First-principles data

DFT-HSE06 run on LiCd2GaTe4 in I-42m, tetragonal finished: net magnetization = 0.00 Bohr magnetons per atom
DFT-r2SCAN run on Y2Ti2Si3 in C2/c finished: net magnetization = 0.26 Bohr magnetons per atom